Computed values

Crystal  Symmetry  Functional  Remark  Highest phonon wavenumber at q = 0 (without LO–TO splitting) [1/cm]
L12 Mn$_3$Pt  Pm$\bar{3}$m, No. 221  DFT (r2SCAN)  doubtful: the cells may differ in a second way, such as a distortion that only some of them made, so their differences needn't come from the stated change; without LO-TO splitting  271